Calculated properties

A defect pair of an In dopant on a Sn site and a Ga dopant on a Sn site in rutile SnO₂ [P4₂/mnm, No. 136] (charge -1, spin 1/2, about Cs symmetry, nucleus: Sn with 6 O at 2.02 to 2.10 Å, 3.77 Å from the atom with the most spin) was studied in HSE06 (remark: the isotropic part lacks core polarization), where its tin-119 hyperfine tensor eigenvalue with the smallest absolute value equals 10.6 MHz, its intermediate-magnitude principal component of the tin-119 hyperfine interaction equals 11.7 MHz and its largest-magnitude ¹¹⁹Sn A-tensor principal component equals 12.1 MHz.

A defect pair of a substitutional Sn dopant and a substitutional Mg dopant in diamond (C) (charge +1, spin 1/2, about Cs symmetry, nucleus: Sn with 6 C at 1.97 to 2.31 Å and 1 Mg at 2.26 Å, part of the defect, 1.99 Å from the atom with the most spin) was studied in HSE06 (remark: the isotropic part lacks core polarization), where its tin-119 hyperfine tensor eigenvalue with the smallest absolute value equals 726 MHz, its intermediate-magnitude principal component of the tin-119 hyperfine interaction equals 865 MHz and its largest-magnitude ¹¹⁹Sn A-tensor principal component equals 883 MHz.